Calculated properties

Calculations on CsCd2MnI8 (space group P-1) with r2SCAN+U+rVV10 yield an EFG V_zz (Cs) of -6.58 ×10²¹ V/m², a Cs-site field-gradient asymmetry parameter of 0.28, a size of the Cs NMR quadrupolar coupling C_Q of 0.546 MHz, a highest-frequency Cs NQR line of 0.116 MHz, an EFG V_zz (Cd) of 11.0 ×10²¹ V/m² and a Cd-site field-gradient asymmetry parameter of 0.51.
Calculations on Ni4PtCu4 (space group I4/mmm) with DFT-r2SCAN yield a largest on-site spin moment (sphere-integrated) of 0.53 μ_B.
With DFT-r2SCAN, we obtain for LaRh3Zn2 (space group P6/mmm) an average La Bader charge of 1.62 e, an average Rh Bader charge of -0.67 e and an average Zn Bader charge of 0.19 e.
Calculations on Sn4SiAs6 (space group Cc) with r2SCAN+rVV10 yield a plasma energy ħω_p of 0.55 eV, a √⟨v_F²⟩ of 2.47 ×10⁵ m/s, a product of resistivity and mean free path of 456 ×10⁻¹⁶ Ω m², a lowest plasma frequency ω_p of 0.29 eV, a max. plasma freq. of 0.83 eV and a ρλ product along the best axis of 225 ×10⁻¹⁶ Ω m².
Calculations on CaLaCrWO6 (space group Pc) with r2SCAN+U yield a spin splitting between the valence band edges of 1.35 eV and a conduction band edge splitting ΔE_c between spin channels of 0.02 eV.
With DFT-r2SCAN, we obtain for Ti6In2P (space group P-62m) an average Ti Bader charge of 0.90 e, an average In Bader charge of -1.51 e and an average P Bader charge of -2.35 e.
With DFT-HSE06, we obtain for AgReCl4 (space group P-1) a computed E_gap of 2.40 eV.
Calculations on K5InI6 (space group C2/m) with r2SCAN+rVV10 yield a computed minimum vertical gap between the valence and conduction bands of 3.63 eV and a computed SOC-corrected band gap of 3.55 eV.
Calculations on Ni5AlSi2 (space group Pbam) with DFT-r2SCAN yield an EFG V_zz (Al) of -2.29 ×10²¹ V/m², an Al-site field-gradient asymmetry parameter of 0.40, a size of the Al NMR quadrupolar coupling C_Q of 8.12 MHz, a highest-frequency Al NQR line of 2.37 MHz, an EFG V_zz (Si) of 1.33 ×10²¹ V/m² and a Si-site field-gradient asymmetry parameter of 0.08.
Calculations on the 119Sn Mössbauer spectrum of BaSn2VF8 (space group P-1) with DFT-r2SCAN yield an isomer shift at Sn nuclei (CaSnO3 or SnO2 standard) of 3.29 mm/s, a nuclear quadrupole splitting of Sn of 1.59 mm/s, an EFG V_zz (Sn) of -19.1 ×10²¹ V/m² and a Sn-site field-gradient asymmetry parameter of 0.19.
With DFT-r2SCAN, we obtain for Sc2Zn3Ga3 (space group Pmmm) a Fermi-level DOS projected onto Sc 3d orbitals (per eV per Sc atom) of 0.80, a Fermi-level DOS projected onto Zn 3d orbitals (per eV per Zn atom) of 0.013, a Fermi-level DOS projected onto Ga 4s orbitals (per eV per Ga atom) of 0.019 and a Fermi-level DOS projected onto Ga 4p orbitals (per eV per Ga atom) of 0.28.
With DFT-r2SCAN, we obtain for CuCd2TeO6 (space group C2/m) a m_e* (DOS) of 0.71 mₑ, a CB effective density of states at 300 K of 1.5e+19 cm^-3, an energy separation to the next conduction band of the same spin of 0.20 eV, an effective mass (holes) of 2.6 mₑ, a density-of-states mass m_d* for holes of 4.2 mₑ and an effective density of states in the valence band at 300 K of 2.2e+20 cm^-3.
With DFT-r2SCAN, we obtain for CaLa6In5 (space group Immm) a mean Ca Bader volume of 17.8 Å³, a mean La Bader volume of 27.9 Å³ and a mean In Bader volume of 39.6 Å³.
With r2SCAN+rVV10, we obtain for K2TiTeS2 (space group Cmcm) a size of the S NMR quadrupolar coupling C_Q of 2.37 MHz and a highest-frequency S NQR line of 1.25 MHz.
With r2SCAN shifted to the HSE06 gap, we obtain for EuMg(CO3)2 (space group R-3) a RI (long-wavelength limit) of 1.68, an optical dielectric constant of 2.82, an index of refraction at 589 nm of 1.71, a long-wavelength refractive-index anisotropy of 0.146, a Δn(589 nm) of 0.151 and an Abbe coefficient of 27.
With DFT-r2SCAN, we obtain for LaPdCd (space group P-62m) an unscreened Drude plasma frequency ħω_p of 3.35 eV, a smallest principal value of unscreened ħω_p of 2.94 eV, a lowest plasmon energy of 10.43 eV, a plasmonic FOM (−Re ε/Im ε) at 633 nm of 0.51, a solar absorptance at zero transmittance of 40 % and a luminous transmittance T_lum for a 10 nm thin film of 37 %.